{"formula": "WCrO6", "sg": "Amm2", "xc": "SCAN", "calculated E_gap [eV]": 1.1}
{"formula": "GeTe", "sg": "P63mc", "xc": "DFT-HSE06", "calculated E_gap [eV]": 0.6, "measured": "GeTe (amorphous): optical gap 0.5 eV (300 K, photon energy where absorption coefficient is 100 cm-1, optical absorption)"}